First-principles data

the reaction Ru(C2H5)Cp(CO)2* + O* → Ru(CH3CH)Cp(CO)2* + OH* on Ru(0001) by optB88-vdW//rev-vdW-DF2 (remark: the same calculation in rev-vdW-DF2 missed its lab check) => energy barrier measured from the isolated adsorbed reactants 1.37 eV